Calculated properties

amorphous In-Ga-Zn oxide (In:Ga:Zn = 2:3:1), O atom (neighbours Ga at 1.84 Å (which has 4 O), Ga at 1.87 Å (4 O), In at 2.17 Å (5 O); 2.86 Å from the defect) at an O vacancy (charge +2; the missing O was bonded to 2 Ga and 1 Zn; nearest metals Zn at 2.2 Å, In at 2.5 Å, Ga at 2.7 Å, Ga at 3.0 Å and Zn at 3.2 Å) by r²SCAN with a full core hole (remark: such values missed their lab check; a learned potential made the glass) -> O K-edge onset energy relative to that of the same atom in the defect-free cell 0.15 eV, shift in the center of gravity of the O K-edge absorption relative to the same atom without the defect -0.09 eV
amorphous indium-gallium oxide (1:1 In:Ga), O atom (neighbours Ga at 1.96 Å (which has 5 O), In at 2.11 Å (6 O), In at 2.19 Å (6 O), In at 2.27 Å (5 O); 2.09 Å from the defect) at an O vacancy (charge 0; the missing O was bonded to 2 In and 2 Ga; nearest metals Ga at 1.3 Å, In at 1.9 Å, In at 2.2 Å, Ga at 2.6 Å and Ga at 3.6 Å) by r²SCAN with half a core hole (remark: such values missed their lab check; a learned potential made the glass) -> O K-edge onset energy relative to that of the same atom in the defect-free cell -0.37 eV, shift in the center of gravity of the O K-edge absorption relative to the same atom without the defect -0.18 eV
amorphous In-Zn oxide (In:Zn = 1:2), O atom (neighbours In at 2.05 Å (which has 4 O), In at 2.15 Å (5 O), In at 2.27 Å (5 O); 2.35 Å from the defect) at an O vacancy (charge +2; the missing O was bonded to 2 In and 2 Zn; nearest metals Zn at 2.2 Å, In at 2.5 Å, Zn at 2.6 Å, In at 2.6 Å and Zn at 3.3 Å) by r²SCAN with half a core hole (remark: such values missed their lab check; a learned potential made the glass) -> O K-edge onset energy relative to that of the same atom in the defect-free cell -0.13 eV, shift in the center of gravity of the O K-edge absorption relative to the same atom without the defect -0.63 eV
amorphous multicomponent oxide with In, Ga and Zn cations in a mole ratio of 3:1:2, O atom (of those within 4 Å) whose 1s level changes most at an O vacancy (charge +2) by r²SCAN with half a core hole (remark: such values missed their lab check; a learned potential made the glass; some sites aren't minima in HSE06; some sites include a lasting rearrangement of the glass) -> change in onset energy of an atom's O K-edge absorption on introducing the defect, highest of 29 sites 0.65 eV, O K-edge onset shift std. dev. (1σ, 29 sites) 0.47 eV, averaged shift in the absorption threshold energy of the O K edge relative to the same atom without the defect, 6 sites bonded to 2 In, 1 Ga and 1 Zn -0.13 eV, ΔE_onset at the O K absorption edge (same atom, with defect minus without), mean over the 5 sites with 2 In + 2 Zn coordination -0.14 eV, O K-edge XAS onset shift versus the same atom in the defect-free cell, averaged over 3 sites with 3 In neighbours -0.29 eV, averaged shift in the absorption threshold energy of the O K edge relative to the same atom without the defect, 3 sites bonded to 1 In, 1 Ga and 1 Zn -0.48 eV
amorphous gallium-zinc oxide (1:2 Ga:Zn), O atom (neighbours Ga at 1.82 Å (which has 4 O), Ga at 1.89 Å (4 O), Ga at 1.91 Å (4 O); 2.5 Å from the defect) at an O vacancy (charge +2; the missing O was bonded to 2 Ga and 2 Zn; nearest metals Zn at 2.1 Å, Ga at 2.2 Å, Ga at 2.5 Å, Zn at 2.6 Å and Zn at 3.1 Å) by r²SCAN with half a core hole (remark: such values missed their lab check; a learned potential made the glass; includes a lasting rearrangement of the glass) -> O K-edge onset energy relative to that of the same atom in the defect-free cell 0.22 eV, shift in the center of gravity of the O K-edge absorption relative to the same atom without the defect -0.06 eV
amorphous indium-zinc oxide (1:5 In:Zn), O atom (neighbours Zn at 1.89 Å (which has 3 O), Zn at 1.94 Å (3 O), Zn at 1.99 Å (4 O), In at 2.23 Å (6 O); 3.45 Å from the defect) at an O vacancy (charge +2; the missing O was bonded to 4 Zn; nearest metals Zn at 2.1 Å, Zn at 2.5 Å, Zn at 2.6 Å, Zn at 2.7 Å and Zn at 3.7 Å) by r²SCAN with half a core hole (remark: such values missed their lab check; a learned potential made the glass; includes a lasting rearrangement of the glass) -> O K-edge onset energy relative to that of the same atom in the defect-free cell -0.27 eV, shift in the center of gravity of the O K-edge absorption relative to the same atom without the defect 0.17 eV
amorphous multicomponent oxide with In, Ga and Zn cations in a mole ratio of 2:1:1, O atom (neighbours Ga at 1.87 Å (which has 5 O), In at 2.08 Å (4 O), In at 2.21 Å (5 O); 1.61 Å from the defect) at an O vacancy (charge +2; the missing O was bonded to 2 In, 1 Ga and 1 Zn; nearest metals In at 2.1 Å, Ga at 2.4 Å, In at 2.7 Å, Zn at 2.7 Å and In at 3.5 Å) by r²SCAN with a full core hole (remark: such values missed their lab check; a learned potential made the glass) -> O K-edge onset energy relative to that of the same atom in the defect-free cell -0.07 eV, shift in the center of gravity of the O K-edge absorption relative to the same atom without the defect -0.19 eV
amorphous indium-gallium oxide (1:5 In:Ga), O atom (neighbours Ga at 1.81 Å (which has 4 O), Ga at 1.84 Å (4 O), Ga at 2.04 Å (3 O); 2.94 Å from the defect) at an O vacancy (charge 0; the missing O was bonded to 4 Ga; nearest metals Ga at 1.5 Å, Ga at 2.0 Å, Ga at 2.3 Å, Ga at 2.4 Å and Ga at 3.3 Å) by LAK with a full core hole on r²SCAN geometries (remark: such values missed their lab check; a learned potential made the glass) -> O K-edge onset energy relative to that of the same atom in the defect-free cell -0.97 eV, shift in the center of gravity of the O K-edge absorption relative to the same atom without the defect -0.34 eV